Calculated properties

compound  space group  system  theory  remark  result
chalcopyrite CdSiSb<sub>2</sub>  -  -  HSE12  -  hole eff. mass (directional harmonic avg.) 0.134 m0
BiInS  C2/m  -  r²SCAN+D3(BJ)  -  hole eff. mass (directional harmonic avg.) 0.223 m0
Al<sub>2</sub>Mg<sub>2</sub>Se<sub>3</sub>Te<sub>2</sub>  P-3m1  -  r²SCAN+D3(BJ)  doubtful: two programs disagree under rVV10  hole eff. mass (directional harmonic avg.) 0.703 m0
InLuI<sub>6</sub>  C2  -  rev-vdW-DF2  -  hole eff. mass (directional harmonic avg.) 1.052 m0
Sb<sub>2</sub>S<sub>2</sub>Te  R3m  -  rVV10  doubtful  hole eff. mass (directional harmonic avg.) 0.252 m0
CrSeBr  Pmmn  -  r²SCAN+rVV10  -  hole eff. mass (directional harmonic avg.) 0.170 m0; G<sub>VRH</sub> 24.25 GPa; isotropic Young's modulus in the Voigt–Reuss–Hill (VRH) scheme 57.86 GPa; maximum spin magnetic moment on a single atom 3.026 μ_B; m<sub>L</sub> (most magnetic element) 0.002 μ_B; Poisson's ratio (Voigt–Reuss–Hill average) 0.193
BaSe<sub>2</sub>O<sub>5</sub>  C2/c  freestanding sheet, 1L  rVV10  doubtful  hole eff. mass (directional harmonic avg.) 5.625 m0
BaSr2Te3  C2/c  -  DFT-r2SCAN  -  hole eff. mass (directional harmonic avg.) 0.401 m0; G<sub>VRH</sub> 20.51 GPa; isotropic Young's modulus in the Voigt–Reuss–Hill (VRH) scheme 51.03 GPa; Poisson's ratio (Voigt–Reuss–Hill average) 0.244; isotropic aggregate V<sub>P</sub> 3.540 km s⁻¹; transverse sound velocity v<sub>t</sub> of the polycrystalline aggregate 2.060 km s⁻¹
Al<sub>5</sub>NAs<sub>4</sub>  Cm  -  DFT (LDA)  doubtful  hole eff. mass (directional harmonic avg.) 0.451 m0
Sn<sub>3</sub>Zr<sub>2</sub>S<sub>7</sub>Se<sub>3</sub>  Cm  -  r²SCAN+D3(BJ)  -  hole eff. mass (directional harmonic avg.) 0.720 m0
PdTeO<sub>3</sub>  P2<sub>1</sub>/m  freestanding sheet, 2-layer stack  r²SCAN+rVV10  -  hole eff. mass (directional harmonic avg.) 1.480 m0
NaLiMnI2Br2  C2  -  r²SCAN+rVV10  -  hole eff. mass (directional harmonic avg.) 1.634 m0; maximum spin magnetic moment on a single atom 4.492 μ_B
Al<sub>4</sub>GaIn<sub>3</sub>Sb<sub>3</sub>As<sub>5</sub>  Pm  -  DFT-PBEsol  doubtful: the gap is so narrow that the bands may be inverted  hole eff. mass (directional harmonic avg.) 0.078 m0
RhLiSe<sub>2</sub>  P-3m1  -  DFT-PBEsol  -  hole eff. mass (directional harmonic avg.) 0.583 m0; G<sub>VRH</sub> 35.99 GPa; isotropic Young's modulus in the Voigt–Reuss–Hill (VRH) scheme 90.76 GPa; elastic constant C<sub>11</sub> 148.8 GPa; elastic constant C<sub>12</sub> 54.16 GPa
RbCsAs<sub>3</sub>  Fmmm  -  DFT (LDA)  doubtful: the gap is so narrow that the bands may be inverted  hole eff. mass (directional harmonic avg.) 0.404 m0
Li<sub>6</sub>P<sub>2</sub>Te<sub>3</sub>Se<sub>5</sub>  P1  -  BLYP  -  hole eff. mass (directional harmonic avg.) 1.012 m0; E<sub>mix</sub> (ref. Li<sub>3</sub>PSe<sub>4</sub> and Li<sub>3</sub>PTe<sub>4</sub>, both Pmn21) 2.849 meV per atom
NaCsPo  P4/nmm  -  TASK  -  hole eff. mass (directional harmonic avg.) 1.063 m0
Fr2PdBr6  Fm-3m  -  DFT-r2SCAN  doubtful  hole eff. mass (directional harmonic avg.) 1.622 m0
Cd<sub>5</sub>Se<sub>4</sub>Te  I-4  -  DFT (LDA)  -  hole eff. mass (directional harmonic avg.) 0.087 m0
Y2Ag2S2TeSe  P1  -  DFT-PBEsol  -  hole eff. mass (directional harmonic avg.) 0.401 m0; G<sub>VRH</sub> 27.84 GPa; isotropic Young's modulus in the Voigt–Reuss–Hill (VRH) scheme 72.62 GPa; largest normal-mode wavenumber at the simulation cell's Brillouin-zone center 283.2 cm-1; E<sub>mix</sub> (ref. YAgSSe and YAgSTe, both P21) 4.995 meV per atom; Poisson's ratio (Voigt–Reuss–Hill average) 0.304
CaZrNi2Sb2  R3m  -  DFT-r2SCAN  doubtful: the gap is so narrow that the bands may be inverted  hole eff. mass (directional harmonic avg.) 0.437 m0
Al2Ga3P2As3  Cm  -  DFT-PBEsol  -  hole eff. mass (directional harmonic avg.) 0.318 m0; E<sub>mix</sub> (ref. Al<sub>5</sub>P<sub>2</sub>As<sub>3</sub> and Ga<sub>5</sub>P<sub>2</sub>As<sub>3</sub>, both Imm2) 1.683 meV per atom
BaSeAs<sub>2</sub>O<sub>8</sub>  C2/m  -  sX-LDA  doubtful  hole eff. mass (directional harmonic avg.) 1.776 m0
La<sub>8</sub>Te<sub>11</sub>S  C2  -  DFT-r2SCAN  -  hole eff. mass (directional harmonic avg.) 0.684 m0; E<sub>mix</sub> (ref. La<sub>2</sub>Te<sub>3</sub> and La<sub>2</sub>S<sub>3</sub>, both Fddd) 10.08 meV per atom
W<sub>2</sub>LuYN<sub>6</sub>  C2/c  -  DFT-r2SCAN  -  hole eff. mass (directional harmonic avg.) 0.919 m0; E<sub>mix</sub> (ref. YWN<sub>3</sub> and LuWN<sub>3</sub>, both C2/c) 11.16 meV per atom
Pt<sub>4</sub>LuY<sub>3</sub>Li<sub>4</sub>Ge<sub>4</sub>  P-43m  -  vdW-DF2  -  hole eff. mass (directional harmonic avg.) 0.214 m0
Mo<sub>2</sub>PbK<sub>2</sub>O<sub>8</sub>  R-3m  -  DFT-HSE06  -  hole eff. mass (directional harmonic avg.) 0.999 m0
H<sub>4</sub>MnS<sub>2</sub>Cl<sub>2</sub>  C2/m  -  r²SCAN+D3(BJ)  doubtful  hole eff. mass (directional harmonic avg.) 1.824 m0
W<sub>2</sub>SeTe<sub>3</sub>  P2/m  freestanding sheet, 2-layer stack  rev-vdW-DF2  -  hole eff. mass (directional harmonic avg.) 1.942 m0
CsYCdBr6  P312  -  DFT-r2SCAN  doubtful  hole eff. mass (directional harmonic avg.) 4.114 m0
PbCsIBr<sub>2</sub>  Pmn2<sub>1</sub>  -  DFT-r2SCAN  doubtful  hole eff. mass (directional harmonic avg.) 1.914 m0
Sc<sub>4</sub>Si<sub>3</sub>GeO<sub>14</sub>  R-3m  -  DFT-PBEsol  -  hole eff. mass (directional harmonic avg.) 1.466 m0; median of the energy distribution of optical transitions 8.569 eV; E<sub>mix</sub> (ref. Sc<sub>2</sub>Si<sub>2</sub>O<sub>7</sub> and Sc<sub>2</sub>Ge<sub>2</sub>O<sub>7</sub>, both Fd-3m) 1.780 meV per atom